Relaxed structures from a DFT study of these cases:
- S on As's site with added H near the interface of Al2O3 on As-terminated In0.5Ga0.5As(001)
- S on As's site near the interface of Al2O3 on As-terminated In0.5Ga0.5As(001)

They can include metastable forms and reference structures, such as a clean host or a free molecule. Learned potentials proposed many of the starting structures, and made any amorphous part.

A periodic cell (Al58As55Ga24H5In24O81S), relaxed in r2SCAN:
248
Lattice="11.849 0 0 0 11.7451 0 -0.5169 -0.4714 31.2563" pbc="T T T"
As 0.89 0.691 0.206
As 7.974 2.06 0.234
As 4.144 4.705 0.229
As 8.105 7.732 0.244
As 10.617 4.801 0.419
H 5.25 5.724 0.453
As 0.64 6.469 0.525
As 3.422 9.306 0.635
As 9.588 9.685 0.638
In 5.757 8.703 1.55
In 11.776 2.712 1.559
Ga 2.609 11.428 1.598
Ga 8.506 -0.013 1.737
In 5.714 2.903 1.673
Ga 2.604 5.686 1.913
Ga 8.977 5.912 1.863
In 11.665 8.584 1.894
As 4.078 1.271 2.997
As 10.061 1.353 3.122
As 7.36 4.383 3.12
As 4.158 7.166 3.192
As 7.227 10.151 3.199
As 1.392 4.076 3.293
As 1.365 10.102 3.318
As 10.104 7.258 3.519
Ga 8.662 2.795 4.582
In 5.618 11.63 4.631
Ga 2.819 2.683 4.667
In 5.678 5.68 4.694
Ga 2.777 8.603 4.686
In 11.55 11.581 4.681
In 11.691 5.605 4.769
Ga 8.613 8.721 4.759
As 1.391 1.258 6.126
As 7.285 1.32 6.081
As 4.094 10.121 6.147
As 4.13 4.162 6.164
As 9.994 4.196 6.161
As 1.423 7.139 6.175
As 7.25 7.199 6.157
As 9.991 10.139 6.208
In 5.721 2.728 7.641
In 11.644 2.737 7.595
Ga 2.759 5.65 7.613
Ga 8.636 5.721 7.587
In 11.625 8.614 7.607
In 5.686 8.672 7.644
Ga 2.717 11.546 7.624
Ga 8.617 11.607 7.608
As 4.101 1.259 9.097
As 10.02 1.281 9.052
As 1.371 4.213 9.086
As 7.287 4.26 9.076
As 4.107 7.139 9.062
As 9.999 7.165 9.08
As 1.35 10.092 9.092
As 7.276 10.146 9.123
Ga 2.735 2.73 10.545
Ga 8.668 2.767 10.47
In 11.567 5.655 10.537
Ga 2.719 8.576 10.505
In 5.681 5.705 10.574
Ga 8.662 8.665 10.563
In 5.675 11.575 10.639
In 11.597 11.572 10.559
As 1.338 1.314 12.018
As 7.335 1.383 12.014
As 10.04 4.09 12.016
As 4.084 4.215 12.035
As 1.333 7.117 11.955
As 7.302 7.161 12.04
As 4.065 10.015 11.993
As 10.002 10.143 12.062
Ga 8.664 5.582 13.365
In -0.169 8.664 13.425
Ga 2.666 11.493 13.4
Ga 8.726 -0.002 13.524
In 5.715 2.778 13.514
Ga 2.608 5.609 13.462
In 5.674 8.602 13.524
In -0.193 2.733 13.631
As 10.211 6.886 14.733
As 4.041 1.242 14.794
As 3.949 7.113 14.814
As 7.169 10.364 14.795
S 7.312 4.371 15.015
As 1.256 10.187 14.963
As 1.304 4.259 15.135
As 10.087 1.322 15.187
H 9.207 7.757 15.474
Ga 2.735 8.724 16.29
In 5.468 -0.162 16.446
Ga 2.643 2.514 16.373
Ga 8.725 2.969 16.496
In 5.296 5.722 16.541
Ga 8.164 9.22 16.638
In -0.089 5.988 16.693
In 11.46 11.318 16.877
As 4.526 3.486 17.635
As 6.288 7.955 17.6
H 8.383 0.432 17.715
As 1.968 0.514 17.704
As 7.254 1.461 17.745
As 4.458 9.637 17.875
H 2.597 6.522 18.015
As 1.47 7.568 18.063
As 9.96 9.424 18.072
As 10.021 4.638 18.216
Al 3.068 3.981 19.404
O 9.89 -0.05 19.817
O 1.476 4.704 19.757
O 6.911 5.897 19.802
O 0.086 2.146 19.897
Al -0.118 3.905 19.872
Al 6.945 7.866 19.942
Al 1.584 1.121 19.996
Al 8.661 5.742 20.001
O 7.002 9.628 20.148
Al 8.577 10.607 20.128
Al 7.51 1.807 20.177
O 4.693 0.34 20.376
O 2.846 2.456 20.418
Al 10.475 1.354 20.464
O 9.127 2.534 20.487
O 3.878 5.193 20.508
O 8.762 7.503 20.469
O 6.105 2.787 20.748
Al 5.85 10.87 20.726
O 7.376 0.163 20.81
Al 4.511 1.939 20.822
Al 5.518 5.756 20.864
Al 2.196 5.916 20.987
O 5.529 7.519 21.127
O 1.116 -0.005 21.24
O 2.722 7.57 21.428
O 11.208 3.925 21.629
O 8.762 5.016 21.635
O 0.457 6.444 21.573
Al 9.856 8.324 21.711
O -0.259 8.928 21.81
O 9.204 9.985 21.772
Al 4.231 8.354 22.025
O 4.861 10.055 22.049
Al 9.358 3.401 22.088
O 10.484 1.131 22.27
Al 1.145 7.922 22.342
Al 0.687 10.459 22.29
O 6.249 5.138 22.399
O 4.373 2.705 22.51
Al 6.202 3.338 22.486
O 2.065 4.852 22.496
Al 0.254 5.081 22.641
O 7.838 2.562 22.678
Al 9.795 11.266 22.826
Al 7.902 5.952 22.915
Al 2.776 3.355 22.961
O 9.292 7.211 23.025
O 1.973 9.493 22.996
Al 11.423 2.127 23.413
O 1.291 2.539 23.419
O 11.351 10.889 23.629
Al 4.857 11.006 23.593
O 5.935 0.792 23.688
O 4.141 7.765 23.733
O 10.115 3.25 23.773
O 8.543 -0.041 23.963
Al 7.543 1.435 24.002
O 3.588 0.548 24.143
O 1.296 7.397 24.059
O 7.081 7.089 24.244
O 6.096 3.194 24.319
O -0.291 5.267 24.332
O 8.271 4.926 24.388
O 6.206 10.065 24.395
Al 4.686 1.957 24.466
Al 2.622 8.645 24.531
O 3.289 3.343 24.717
Al 8.821 7.594 24.712
Al 5.407 7.227 24.82
O 3.82 10.007 24.843
O 9.091 9.246 24.926
O -0.089 1.468 25.039
Al 9.961 4.616 25.037
Al 7.837 10.379 24.984
Al 6.676 4.649 25.124
Al -0.185 -0.273 25.272
Al 1.515 2.39 25.305
O 5.136 5.528 25.329
Al 0.888 6.209 25.297
Al 3.028 -0.294 25.666
O 7.968 1.681 25.764
O 1.315 10.745 25.822
Al 3.648 4.654 25.893
O 9.693 6.613 25.907
O 2.505 5.923 25.957
Al 5.383 9.905 26.006
O 2.477 1.288 26.319
O 4.995 1.94 26.281
O 1.002 3.661 26.338
O 5.364 8.142 26.347
O 2.276 8.471 26.297
O 10.324 0.03 26.436
Al 9.625 1.725 26.538
O 9.875 3.549 26.477
O 7.123 10.348 26.617
Al 6.622 2.312 26.749
O 6.835 4.083 26.765
O 0.35 6.744 26.902
O 4.402 11.1 26.912
Al 10.596 7.493 27.218
O 11.153 9.205 27.232
Al 1.137 9.556 27.285
O 3.566 3.847 27.5
Al 2.178 7.014 27.478
Al 3.547 2.019 27.563
Al 10.652 10.803 27.92
Al 1.119 3.633 28.059
Al 5.225 7.629 28.065
Al 7.739 9.994 28.237
O 9.436 1.919 28.33
Al 9.716 3.709 28.312
O 3.855 6.526 28.258
O 8.459 8.412 28.264
O 0.502 11.106 28.32
O 6.954 1.991 28.415
Al 6.773 4.838 28.359
O 6.603 6.576 28.43
O 1.79 8.461 28.635
O 1.895 2.11 28.665
O 1.705 5.28 28.746
O 9.102 11.077 28.712
Al 4.786 11.194 28.674
O 11.371 4.084 28.756
O 8.479 4.909 28.779
O 10.372 6.73 28.826
O 4.716 9.152 28.827
O 4.505 1.319 28.92
Al 3.637 4.893 29.012
O 6.592 11.129 29.042
Al 8.463 6.841 29.09
Al 8.063 0.778 29.18
O 3.002 11.041 29.231
Al 1.562 0.428 29.347
O 5.469 4.08 29.257
Al -0.057 5.723 29.377
Al 3.057 9.276 29.591
Al 5.733 2.331 29.693
H 9.507 9.424 30.47

A periodic cell (Al58As55Ga24H5In24O81S, charge +2), relaxed in HSE06:
248
Lattice="11.849 0 0 0 11.7451 0 -0.5169 -0.4714 31.2563" pbc="T T T"
As 0.913 0.701 0.237
As 4.158 4.705 0.229
As 7.971 2.061 0.275
As 8.12 7.73 0.284
As 10.649 4.81 0.414
H 5.261 5.733 0.431
As 0.658 6.474 0.52
As 3.456 9.311 0.655
As 9.6 9.675 0.663
In 11.808 2.733 1.563
In 5.794 8.711 1.55
Ga 2.653 11.445 1.602
In 5.721 2.916 1.689
Ga 8.528 -0.016 1.758
Ga 2.623 5.701 1.909
Ga 9.005 5.913 1.869
In 11.695 8.591 1.886
As 4.111 1.282 3.012
As 10.095 1.366 3.115
As 7.384 4.388 3.117
As 4.193 7.178 3.179
As 7.251 10.151 3.212
As 1.414 4.094 3.296
As 1.396 10.11 3.303
As 10.144 7.265 3.515
Ga 8.694 2.807 4.57
In 5.657 11.643 4.631
Ga 2.849 2.699 4.664
In 5.712 5.698 4.677
Ga 2.811 8.617 4.666
In 11.591 11.595 4.656
In 11.721 5.623 4.763
Ga 8.655 8.73 4.756
As 1.422 1.266 6.119
As 7.324 1.333 6.076
As 7.286 7.203 6.149
As 4.131 10.134 6.138
As 4.172 4.183 6.154
As 10.032 4.208 6.154
As 1.452 7.161 6.16
As 10.048 10.158 6.196
Ga 8.675 -0.113 7.584
In 5.767 2.749 7.616
In 11.683 2.751 7.569
Ga 2.793 5.676 7.579
Ga 8.674 5.73 7.574
In 11.674 8.638 7.591
In 5.728 8.686 7.611
Ga 2.761 11.565 7.608
As 4.15 7.154 9.035
As 4.15 1.289 9.083
As 10.076 1.304 9.053
As 1.404 4.24 9.058
As 7.331 4.259 9.079
As 10.04 7.189 9.062
As 1.407 10.103 9.093
As 7.33 10.16 9.081
In 11.659 -0.154 10.529
Ga 2.779 2.777 10.5
Ga 8.73 2.787 10.476
In 5.703 5.706 10.524
In 11.598 5.672 10.492
Ga 2.793 8.596 10.488
Ga 8.696 8.684 10.524
In 5.754 -0.142 10.57
As 1.383 7.115 11.917
As 1.39 1.366 11.976
As 7.382 1.385 12.014
As 4.136 4.232 12.038
As 10.069 4.163 12.031
As 7.294 7.181 11.991
As 4.196 10.034 11.961
As 10.059 10.152 12.027
Ga 2.82 -0.164 13.258
Ga 8.649 5.664 13.349
Ga 2.647 5.634 13.428
In -0.145 8.619 13.357
Ga 8.76 -0.033 13.483
In 5.778 2.799 13.491
In 5.77 8.632 13.534
In -0.154 2.778 13.571
As 1.369 10.261 14.714
As 4.194 1.198 14.792
As 10.088 7.017 14.771
As 3.964 7.15 14.822
As 7.421 10.215 14.927
As 10.097 1.384 15.13
As 1.405 4.21 15.126
S 7.325 4.381 15.053
Ga 9.245 8.928 15.96
Ga 2.763 8.887 16.163
In 5.642 -0.233 16.439
Ga 2.793 2.47 16.37
In -0.064 -0.175 16.531
Ga 8.693 2.948 16.519
In -0.27 5.74 16.503
In 5.243 5.655 16.502
H 7.072 8.422 16.759
As 0.746 7.977 17.446
As 2.134 0.513 17.735
As 4.58 3.472 17.698
As 6.021 7.899 17.726
H 8.454 0.417 17.766
As 7.294 1.399 17.823
As 10.689 9.495 17.83
As 4.342 9.719 17.877
As 9.986 4.53 18.247
H 1.098 7.761 18.901
Al 3.041 3.952 19.422
O 9.654 -0.236 19.74
O 1.434 4.666 19.74
O 6.889 5.939 19.847
O 0.016 1.967 19.926
Al -0.137 3.748 19.877
Al 1.582 1.04 20.03
Al 8.638 5.737 20.004
Al 6.92 7.874 19.996
O 6.957 9.658 20.173
O 4.591 0.335 20.339
Al 7.471 1.778 20.292
O 2.796 2.439 20.448
O 8.78 7.522 20.397
Al 10.431 1.065 20.515
O 9.156 2.354 20.53
O 3.844 5.175 20.527
Al 8.38 10.69 20.519
O 6.055 2.787 20.741
Al 4.472 1.93 20.829
Al 5.702 10.857 20.753
Al 5.482 5.766 20.901
O 7.194 0.179 21.015
Al 2.154 5.839 21.042
O 5.467 7.536 21.137
O 1.142 -0.123 21.245
O 2.66 7.516 21.412
O 11.171 3.876 21.594
O 8.753 4.976 21.619
O 0.415 6.387 21.599
Al 9.857 8.254 21.689
O -0.289 8.888 21.838
O 9.154 9.883 21.881
Al 9.355 3.338 22.034
Al 4.139 8.337 22.059
O 4.773 10.044 22.074
O 10.531 0.775 22.289
O 6.242 5.131 22.411
Al 1.105 7.856 22.388
Al 0.666 10.409 22.36
O 4.352 2.683 22.512
Al 6.154 3.335 22.487
O 2.015 4.783 22.511
O 7.789 2.56 22.629
Al 0.206 4.999 22.648
Al 2.738 3.285 22.958
Al 7.923 5.896 22.955
O 9.275 7.173 22.994
O 1.961 9.404 23.016
Al 9.739 10.841 23.249
Al 11.428 1.865 23.367
O 1.255 2.466 23.378
Al 4.8 10.986 23.64
O 5.894 0.772 23.731
O 10.113 3.024 23.686
O 4.109 7.721 23.748
O 11.423 10.727 23.813
O 8.482 0.034 24.023
Al 7.481 1.492 24.022
O 1.242 7.318 24.089
O 3.555 0.519 24.173
O 7.093 7.062 24.241
O 6.113 3.157 24.32
O -0.383 5.179 24.335
O 8.314 4.852 24.407
O 6.147 10.046 24.42
Al 4.657 1.93 24.504
O 9.055 9.45 24.522
Al 8.809 7.727 24.637
Al 2.585 8.579 24.582
O 3.259 3.311 24.705
Al 5.4 7.183 24.815
Al 9.972 4.306 24.93
O 3.776 9.965 24.878
O -0.027 1.374 25.028
Al 7.734 10.469 25
Al 6.684 4.618 25.144
Al 1.505 2.356 25.294
O 5.126 5.48 25.302
Al 0.815 6.13 25.339
Al -0.13 -0.314 25.413
Al 3.033 -0.311 25.719
O 7.901 1.663 25.817
Al 3.618 4.633 25.889
O 1.364 10.723 25.942
O 2.462 5.888 25.96
O 9.592 6.979 25.957
Al 5.343 9.842 26.037
O 2.475 1.284 26.332
O 4.963 1.959 26.303
O 0.977 3.647 26.302
O 5.346 8.085 26.342
O 2.233 8.421 26.331
O 10.322 0.028 26.496
O 9.865 3.448 26.465
Al 9.532 1.659 26.622
O 7.138 10.241 26.629
Al 6.575 2.315 26.808
O 6.824 4.078 26.784
O 0.296 6.717 26.926
O 4.432 11.099 26.911
Al 10.578 7.551 27.272
O 11.152 9.247 27.279
Al 1.142 9.538 27.359
O 3.525 3.844 27.501
Al 2.144 6.97 27.504
Al 3.509 2.024 27.591
Al 1.114 3.641 28.032
Al 10.644 10.819 28.012
Al 5.215 7.602 28.076
Al 9.703 3.694 28.332
O 3.843 6.506 28.259
Al 7.718 9.996 28.292
O 9.39 1.918 28.386
Al 6.767 4.835 28.382
O 8.438 8.441 28.381
O 0.488 11.116 28.382
O 6.92 2.001 28.464
O 6.599 6.57 28.453
O 1.875 2.117 28.664
O 11.36 4.087 28.718
O 1.687 5.287 28.73
O 1.788 8.436 28.672
O 9.071 11.099 28.747
Al 4.771 11.201 28.68
O 8.475 4.901 28.779
O 4.716 9.141 28.806
O 4.477 1.32 28.936
O 10.35 6.74 28.854
Al 3.627 4.883 29.017
O 6.568 11.146 29.042
Al 8.453 6.843 29.124
Al 8.016 0.782 29.239
O 2.997 11.025 29.216
O 5.444 4.08 29.251
Al 1.567 0.437 29.379
Al -0.084 5.719 29.373
Al 3.07 9.261 29.605
Al 5.69 2.34 29.733
H 9.497 9.416 30.49

A periodic cell (Al58As55Ga24H5In24O81S, charge +1, net moment 1 μB), relaxed in HSE06:
248
Lattice="11.849 0 0 0 11.7451 0 -0.5169 -0.4714 31.2563" pbc="T T T"
As 0.906 0.69 0.224
As 4.144 4.683 0.223
As 7.974 2.056 0.289
As 8.108 7.716 0.276
As 10.625 4.771 0.4
H 5.245 5.705 0.457
As 0.632 6.442 0.512
As 3.44 9.291 0.65
As 9.588 9.656 0.662
In 11.786 2.704 1.564
In 5.773 8.688 1.552
Ga 2.628 11.42 1.601
In 5.698 2.884 1.684
Ga 8.514 11.706 1.755
Ga 2.598 5.67 1.9
Ga 8.981 5.881 1.851
In 11.67 8.553 1.887
As 4.086 1.252 3.005
As 10.076 1.335 3.11
As 7.355 4.361 3.103
As 4.167 7.146 3.167
As 7.232 10.127 3.204
As 1.391 4.065 3.289
As 1.368 10.079 3.292
As 10.113 7.227 3.505
Ga 8.664 2.775 4.553
In 5.63 11.61 4.625
Ga 2.819 2.666 4.66
In 5.679 5.662 4.67
Ga 2.782 8.584 4.653
In 11.563 11.556 4.655
In 11.69 5.585 4.759
Ga 8.625 8.693 4.75
As 1.391 1.231 6.107
As 7.295 1.305 6.057
As 4.139 4.148 6.145
As 9.996 4.164 6.134
As 1.421 7.129 6.141
As 7.251 7.166 6.136
As 4.099 10.098 6.119
As 10.017 10.12 6.186
In 5.733 2.71 7.609
In 11.639 2.707 7.56
Ga 2.751 5.64 7.569
Ga 8.634 5.679 7.557
In 5.688 8.646 7.601
In 11.641 8.595 7.584
Ga 2.73 11.524 7.596
Ga 8.641 11.599 7.57
As 10.039 1.261 9.045
As 1.349 4.206 9.031
As 4.107 7.117 9.02
As 10.007 7.127 9.027
As 7.289 10.128 9.047
As 4.114 1.246 9.061
As 7.292 4.219 9.068
As 1.374 10.063 9.074
Ga 2.726 2.738 10.464
Ga 8.687 2.742 10.476
In 11.546 5.62 10.498
In 5.652 5.663 10.517
Ga 2.752 8.556 10.484
Ga 8.656 8.63 10.467
In 11.626 11.543 10.524
In 5.721 11.564 10.557
As 1.358 1.33 11.949
As 1.339 7.068 11.904
As 7.243 7.173 11.938
As 4.158 10 11.942
As 7.341 1.333 12.001
As 10.012 4.121 12.033
As 4.062 4.183 11.993
As 10.025 10.056 11.966
Ga 2.79 -0.192 13.25
Ga 8.549 5.638 13.314
Ga 8.749 -0.131 13.423
Ga 2.593 5.58 13.423
In -0.193 8.558 13.361
In 5.712 2.771 13.452
In 5.724 8.593 13.525
In -0.21 2.699 13.567
As 1.346 10.21 14.687
As 4.165 1.161 14.791
As 10.026 6.948 14.758
As 3.907 7.12 14.803
S 7.136 4.43 14.887
As 7.378 10.175 14.903
As 10.064 1.232 15.047
As 1.34 4.162 15.116
Ga 9.206 8.883 15.926
Ga 2.734 8.856 16.153
Ga 2.762 2.446 16.368
Ga 8.761 3.003 16.403
In 5.233 5.633 16.44
In -0.083 -0.224 16.489
In 5.638 -0.247 16.463
In 11.512 5.688 16.527
H 7.049 8.405 16.767
As 0.712 7.942 17.41
H 8.465 0.425 17.711
As 2.096 0.495 17.732
As 4.558 3.468 17.679
As 6.002 7.865 17.731
As 7.309 1.413 17.759
As 10.655 9.459 17.791
As 4.318 9.681 17.867
As 10.025 4.563 18.382
H 1.06 7.725 18.867
Al 3.074 3.978 19.434
O 9.688 -0.198 19.743
O 1.482 4.696 19.791
Al -0.106 3.81 19.938
O 6.951 5.968 19.889
Al 1.592 1.068 20.029
O 0.04 2.014 19.957
Al 6.947 7.893 19.999
Al 8.716 5.787 20.055
Al 7.487 1.789 20.209
O 6.98 9.681 20.16
O 4.609 0.351 20.343
O 8.797 7.581 20.437
Al 10.446 1.115 20.514
O 2.825 2.457 20.452
Al 8.406 10.719 20.5
O 9.154 2.379 20.558
O 3.892 5.191 20.551
O 6.094 2.8 20.746
Al 5.731 10.882 20.745
Al 4.503 1.951 20.821
Al 5.53 5.787 20.918
O 7.219 0.209 20.999
Al 2.197 5.859 21.07
O 5.496 7.557 21.152
O 1.165 -0.091 21.259
O 2.686 7.541 21.428
O 0.447 6.399 21.631
O 11.225 3.848 21.683
O 8.801 5.006 21.672
Al 9.873 8.303 21.717
O -0.264 8.913 21.848
O 9.178 9.938 21.888
Al 9.364 3.354 22.067
Al 4.171 8.361 22.062
O 4.804 10.069 22.077
O 10.545 0.817 22.3
O 6.273 5.15 22.437
Al 1.126 7.879 22.398
Al 0.692 10.435 22.363
O 4.387 2.699 22.516
Al 6.187 3.351 22.493
O 2.061 4.82 22.554
O 7.814 2.602 22.683
Al 0.247 5.021 22.689
Al 2.779 3.309 22.964
Al 7.953 5.925 22.981
O 9.304 7.21 23.02
O 1.984 9.43 23.026
Al 9.774 10.933 23.22
Al 11.458 1.929 23.355
O 1.297 2.496 23.391
Al 4.828 11.012 23.64
O 10.117 3.042 23.734
O 5.922 0.792 23.757
O 4.132 7.749 23.757
O 11.444 10.758 23.81
O 8.508 0.07 24.041
Al 7.505 1.523 24.048
O 1.26 7.349 24.106
O 3.58 0.544 24.18
O 6.121 3.181 24.341
O 7.116 7.098 24.256
O 8.332 4.89 24.446
O -0.359 5.203 24.37
O 6.172 10.065 24.422
Al 4.684 1.952 24.516
O 9.085 9.48 24.54
Al 2.61 8.607 24.585
O 3.292 3.332 24.718
Al 8.835 7.762 24.655
Al 5.425 7.214 24.823
O 3.802 9.992 24.883
O 0.001 1.404 25.016
Al 9.987 4.335 24.958
Al 7.762 10.491 24.996
Al 6.697 4.642 25.155
Al 1.533 2.376 25.296
O 5.144 5.513 25.316
Al -0.107 -0.28 25.404
Al 0.834 6.166 25.357
Al 3.055 -0.288 25.721
O 7.923 1.69 25.843
Al 3.638 4.658 25.895
O 1.382 10.746 25.938
O 2.479 5.912 25.976
O 9.616 7.006 25.973
Al 5.369 9.871 26.037
O 2.496 1.302 26.343
O 4.985 1.97 26.32
O 1.007 3.66 26.316
O 2.258 8.447 26.337
O 5.365 8.116 26.352
O 10.359 0.068 26.507
O 9.885 3.479 26.496
Al 9.556 1.692 26.637
O 7.16 10.272 26.629
Al 6.593 2.338 26.824
O 6.829 4.101 26.797
O 4.448 11.115 26.922
O 0.317 6.745 26.952
Al 10.594 7.584 27.286
O 11.173 9.276 27.291
Al 1.164 9.565 27.358
O 3.553 3.866 27.509
Al 2.172 6.999 27.512
Al 3.534 2.045 27.596
Al 1.139 3.659 28.043
Al 10.674 10.854 28.017
Al 5.235 7.629 28.082
O 3.865 6.532 28.271
Al 7.743 10.022 28.288
O 9.413 1.938 28.407
Al 9.723 3.715 28.362
Al 6.783 4.859 28.39
O 6.617 6.593 28.45
O 8.456 8.464 28.384
O 0.521 11.14 28.381
O 6.942 2.033 28.483
O 1.9 2.138 28.678
O -0.463 4.112 28.726
O 1.713 5.309 28.736
O 1.81 8.464 28.675
O 9.095 11.122 28.749
Al 4.793 11.222 28.688
O 8.49 4.927 28.786
O 4.737 9.164 28.823
O 4.5 1.341 28.943
O 10.365 6.766 28.864
Al 3.647 4.904 29.024
O 6.592 11.169 29.042
Al 8.466 6.864 29.124
Al 8.037 0.804 29.248
O 3.025 11.049 29.239
O 5.463 4.109 29.27
Al 1.592 0.457 29.388
Al -0.056 5.75 29.356
Al 3.09 9.283 29.614
Al 5.705 2.365 29.747
H 9.493 9.395 30.491

A periodic cell (Al58As55Ga24H5In24O81S, charge +1, net moment 1 μB), relaxed in HSE06:
248
Lattice="11.849 0 0 0 11.7451 0 -0.5169 -0.4714 31.2563" pbc="T T T"
As 0.928 0.714 0.241
As 4.162 4.707 0.22
As 7.969 2.07 0.262
As 8.128 7.734 0.286
As 10.66 4.816 0.411
H 5.266 5.735 0.418
As 0.667 6.483 0.513
As 3.469 9.321 0.652
As 9.608 9.681 0.662
In 11.817 2.741 1.571
In 5.803 8.715 1.56
Ga 2.664 11.452 1.609
In 5.73 2.923 1.691
Ga 8.536 -0.008 1.759
Ga 2.633 5.707 1.907
Ga 9.017 5.916 1.871
In 11.703 8.596 1.891
As 4.124 1.287 3.017
As 10.104 1.371 3.118
As 7.395 4.393 3.12
As 4.204 7.18 3.182
As 7.265 10.157 3.216
As 1.428 4.102 3.3
As 1.406 10.115 3.307
As 10.157 7.266 3.518
Ga 8.706 2.81 4.582
In 5.672 11.649 4.642
Ga 2.862 2.705 4.674
In 5.726 5.703 4.689
Ga 2.823 8.622 4.675
In 11.603 11.599 4.669
In 11.737 5.628 4.777
Ga 8.67 8.731 4.767
As 1.436 1.271 6.127
As 7.339 1.337 6.087
As 4.146 10.136 6.144
As 4.189 4.184 6.163
As 10.047 4.209 6.162
As 1.469 7.165 6.171
As 7.302 7.205 6.159
As 10.063 10.158 6.207
Ga 8.688 -0.116 7.603
In 5.783 2.752 7.638
In 11.698 2.754 7.589
Ga 2.813 5.68 7.597
Ga 8.69 5.728 7.594
In 11.69 8.638 7.615
In 5.747 8.692 7.629
Ga 2.777 11.567 7.623
As 4.176 7.156 9.048
As 4.17 1.284 9.097
As 10.09 1.304 9.063
As 1.423 4.244 9.069
As 7.35 4.26 9.098
As 10.056 7.185 9.077
As 1.428 10.104 9.107
As 7.345 10.16 9.1
In 11.669 -0.159 10.547
Ga 2.8 2.78 10.517
Ga 8.744 2.778 10.506
In 11.62 5.673 10.521
Ga 2.822 8.598 10.511
In 5.771 -0.144 10.605
In 5.734 5.72 10.555
Ga 8.71 8.677 10.555
As 1.404 7.128 11.929
As 1.408 1.363 11.979
As 7.402 1.375 12.045
As 4.16 4.235 12.046
As 10.092 4.155 12.045
As 7.325 7.177 12.03
As 4.227 10.02 11.994
As 10.07 10.151 12.04
Ga 2.839 -0.162 13.271
Ga 2.669 5.641 13.436
Ga 8.703 5.662 13.4
In -0.131 8.632 13.382
Ga 8.747 -0.079 13.537
In 5.811 2.817 13.52
In -0.142 2.755 13.591
In 5.825 8.646 13.604
As 1.38 10.279 14.728
As 4.206 1.213 14.795
As 10.14 7.049 14.775
As 3.984 7.149 14.83
As 7.486 10.169 15.008
As 10.115 1.359 15.149
As 1.428 4.201 15.119
S 7.348 4.39 15.058
Ga 2.775 8.885 16.158
Ga 9.08 8.669 16.254
Ga 2.797 2.471 16.376
In 5.663 11.485 16.397
Ga 8.707 2.956 16.495
In -0.243 5.741 16.482
In -0.074 -0.227 16.581
In 5.178 5.73 16.636
H 7.865 7.901 17.085
As 0.808 7.949 17.457
H 8.452 0.429 17.747
As 4.574 3.466 17.722
As 6.022 7.961 17.716
As 2.128 0.537 17.752
As 7.291 1.41 17.784
As 10.767 9.452 17.908
As 4.333 9.754 17.87
As 9.991 4.545 18.233
H 1.235 7.701 18.887
Al 3.024 3.949 19.432
O 9.62 -0.224 19.729
O 1.421 4.667 19.745
O 6.877 5.93 19.84
O 0.002 1.969 19.938
Al -0.153 3.752 19.865
Al 1.574 1.05 20.046
Al 8.627 5.749 19.985
Al 6.873 7.875 19.973
Al 7.463 1.775 20.234
O 6.934 9.659 20.186
O 4.559 0.348 20.348
O 8.756 7.528 20.393
Al 10.41 1.067 20.503
O 9.139 2.357 20.525
O 2.774 2.464 20.523
O 3.831 5.173 20.539
Al 8.354 10.694 20.51
O 6.066 2.792 20.735
Al 5.674 10.862 20.729
Al 4.476 1.949 20.818
Al 5.474 5.765 20.894
O 7.168 0.192 20.99
Al 2.143 5.846 21.04
O 5.466 7.526 21.171
O 1.135 -0.113 21.262
O 2.649 7.521 21.42
O 11.159 3.88 21.587
O 8.749 4.983 21.605
O 0.405 6.393 21.599
Al 9.839 8.265 21.667
O -0.304 8.893 21.847
O 9.141 9.895 21.873
Al 9.344 3.344 22.022
Al 4.134 8.336 22.058
O 4.754 10.049 22.065
O 10.513 0.767 22.28
O 6.241 5.131 22.41
Al 1.091 7.86 22.39
Al 0.653 10.411 22.36
O 4.372 2.681 22.517
Al 6.166 3.337 22.481
O 2.003 4.784 22.509
O 7.794 2.571 22.646
Al 0.197 4.999 22.638
Al 2.729 3.266 22.895
Al 7.92 5.902 22.935
O 9.264 7.183 22.984
O 1.944 9.409 23.024
Al 9.733 10.856 23.232
Al 11.423 1.861 23.348
O 1.249 2.457 23.352
Al 4.793 10.991 23.627
O 5.892 0.771 23.742
O 10.113 3.023 23.675
O 4.096 7.729 23.753
O 11.412 10.737 23.815
O 8.476 0.037 24.023
Al 7.478 1.496 24.021
O 1.233 7.319 24.092
O 3.548 0.526 24.16
O 7.085 7.056 24.247
O 6.111 3.164 24.322
O -0.391 5.181 24.328
O 8.317 4.861 24.394
O 6.136 10.041 24.409
Al 4.65 1.942 24.482
O 9.046 9.451 24.518
Al 8.803 7.728 24.628
Al 2.576 8.584 24.578
O 3.24 3.314 24.675
Al 5.391 7.188 24.81
Al 9.967 4.304 24.913
O 3.767 9.975 24.874
O -0.03 1.388 25.017
Al 7.723 10.467 24.986
Al 6.682 4.637 25.124
Al 1.51 2.372 25.264
O 5.114 5.485 25.292
Al 0.812 6.122 25.333
Al -0.133 -0.299 25.406
Al 3.026 -0.298 25.706
O 7.899 1.671 25.815
Al 3.606 4.631 25.862
O 1.357 10.736 25.943
O 2.462 5.898 25.956
O 9.584 6.991 25.956
Al 5.332 9.85 26.025
O 2.467 1.297 26.317
O 4.952 1.975 26.291
O 0.978 3.663 26.281
O 5.338 8.093 26.338
O 2.227 8.433 26.33
O 10.324 0.041 26.494
O 9.863 3.455 26.456
Al 9.528 1.668 26.615
O 7.127 10.249 26.619
Al 6.567 2.334 26.788
O 6.824 4.097 26.768
O 0.294 6.718 26.921
O 4.425 11.111 26.902
Al 10.581 7.556 27.263
O 11.149 9.253 27.279
Al 1.139 9.55 27.357
O 3.514 3.853 27.485
Al 2.143 6.98 27.495
Al 3.505 2.034 27.574
Al 1.115 3.652 28.013
Al 10.639 10.827 28.006
Al 5.212 7.612 28.071
Al 9.7 3.705 28.319
O 3.84 6.518 28.257
Al 7.708 10.01 28.282
O 9.386 1.931 28.38
O 6.913 2.016 28.447
Al 6.765 4.846 28.367
O 6.595 6.579 28.449
O 8.422 8.456 28.388
O 0.481 11.123 28.385
O 1.867 2.126 28.65
O 11.359 4.098 28.702
O 1.686 5.294 28.722
O 1.786 8.446 28.67
O 9.063 11.111 28.736
Al 4.764 11.214 28.669
O 8.472 4.91 28.771
O 10.347 6.751 28.848
O 4.713 9.152 28.799
O 4.47 1.332 28.924
Al 3.624 4.891 29.004
O 6.56 11.163 29.031
Al 8.449 6.855 29.12
Al 8.009 0.797 29.225
O 5.439 4.091 29.234
O 2.993 11.034 29.21
Al 1.564 0.448 29.373
Al -0.085 5.727 29.364
Al 3.069 9.27 29.601
Al 5.685 2.351 29.72
H 9.505 9.42 30.489
